Computed values

| compound | space group | system | theory | electron affinity χ [eV] |
|---|---|---|---|---|
| K2CuCoH6 | - | (11-20) film, about 11 Å thick (on the ordered crystal's own axes), with F for the outermost H | HSE06 | 3.05 |
| MgPSe3 | - | Te substituting for Se in a sheet, 1 in 24 | SCAN+rVV10 | 3.75 |
| SnGeO3 | R-3 | sheet, 1 layer | HISS | 1.46 |
| AcHO₂ (100) | P2₁ | slab thickness = 17.0 Å | HISS | 0.88 |
| magnesium copper selenide (MgCu₂Se₂) | R3̄m | (112̄0) face, slab thickness = 11.7 Å | HSE06 | 3.94 |
| VSCl | C2/m | 2D sheet, layer count 2 | r2SCAN | 5.14 |
| gold gallium sulfide (AuGaS₂) | R3̄m | (112̄0) face, slab thickness = 7.2 Å | r2SCAN | 3.95 |
| ordered CaZnSi₀.₅Ge₀.₅ (112̄0) | P6̄m2 | slab thickness = 8.4 Å | PBEsol | 3.45 |